Simulation summary

* hydroxyl-terminated α-Al2O3(0001) at a bridging OH coverage of 15.3 nm⁻², C atom (in a molecule with no bond to the surface; bonded to H and 2 N; C-N 1.33 to 1.35 Å) of intact adsorbed 1,2,4-triazole, coverage 0.73 per nm²: PBEsol ΔSCF on r2SCAN+rVV10 geometries C 1s binding energy (referenced to the vacuum level of the adsorbate-free surface, calibrated to one measured line) 290.84 eV
* α-cristobalite SiO2(101) with 2.4 OSiMe3 and 2.4 OH per nm², surface C atom (bonded to 3 H, and to C of the adsorbate; 1.0 Å below the adsorbate-free surface's top heavy atom) beside reacted CH2 (turned into C2H5 (with CH3 from the slab, on Si)), coverage 0.61 per nm²: r2SCAN ΔSCF on r2SCAN+rVV10 geometries (remark: its lab check passed, but had no case like this; one of several forms of this termination; other products may be lower) C 1s binding energy (referenced to the vacuum level of the adsorbate-free surface, calibrated to one measured line) 289.41 eV
* amorphous HfO2 with 6.7 OH per nm², C atom (in C4H10AlO; bonded to 3 H and Al) of the adsorbed product of the step O-H* + AlMe2(OiPr) → O-AlMe(OiPr)* + CH4, coverage 0.84 per nm²: HSE06 ΔSCF on r2SCAN+rVV10 geometries (remark: its lab check passed, but had no case like this; one small patch, and a learned potential made the glass; the product may have lower forms) C 1s binding energy (referenced to the vacuum level of the adsorbate-free surface, calibrated to one measured line) 288.24 eV
* clean (-111) face of ZrO2 in the monoclinic phase, C atom (bonded to 2 O, and to O and Zr of the surface) of intact adsorbed CO2, coverage 0.75 per nm²: r2SCAN ΔSCF on r2SCAN+rVV10 geometries (remark: its lab check passed, but had no case like this; less sure, as electrons probably drifted into a level that the hole pulls down) C 1s binding energy (referenced to the vacuum level of the adsorbate-free surface, calibrated to one measured line) 294.55 eV
* Ir(111) surface with a 1/4 ML (2×2) oxygen overlayer in fcc hollow sites, C atom (in C7H9Ru; bonded to H, 2 C and Ru; one of 4 alike) of the adsorbed product of the step Ru(EtCp)2 → Ru(EtCp)* + EtCp*, coverage 0.98 per nm²: PBEsol ΔSCF on r2SCAN+rVV10 geometries (remark: its lab check passed, but had no case like this; the product may have lower forms) C 1s binding energy (referenced to the Fermi level, calibrated to one measured line) 284.43 eV
* adsorbate-free Cu(111), C atom (in C2H6In; bonded to 3 H and In; one of 2 alike) of the adsorbed product of the step InMe3 → InMe2* + Me*, coverage 1.14 per nm²: r2SCAN ΔSCF on r2SCAN+rVV10 geometries (remark: its lab check passed, but had no case like this; the product may have lower forms) C 1s binding energy (referenced to the Fermi level, calibrated to one measured line) 283.04 eV